First-principles data

DFT (PBE) gives C3 Co2 Rh5 Zn5 (No. 51) a lattice parameter along the a axis of 11.20 Å, a lattice parameter b of 2.759 Å and a c-axis length of 11.57 Å.